With HSE06, we obtain for the Hf<sub>Al</sub>–V<sub>O</sub> complex in rhombohedral LaAlO<sub>3</sub> (in its lowest form at each charge) (remark: rough, as the host's stress is far from linear; the supercell may bias an open shell's anisotropy; a charge isn't stable at this strain; not checked against measurements) a ΔE<sub>form</sub> (-1% strain, uniaxial stress ∥ [100], q = -1, E<sub>F</sub> at VBM, most stable orientation) of -7 meV and a ΔE<sub>form</sub> (+1% strain, uniaxial stress ∥ [100], q = -1, E<sub>F</sub> at VBM, most stable orientation) of -95 meV.